Computed values

r²SCAN predicts that CrFe2Pd6 [Fmmm] has a magnetic moment on the chromium atom of -3.21 μB and a magnetic moment on the iron atom of 3.46 μB. r2SCAN+U predicts that Fr2NaMoF6 [Fm-3m] has a magnetic moment on the molybdenum atom of 1.77 μB and a magnetic moment on the fluorine atom of 0.03 μB.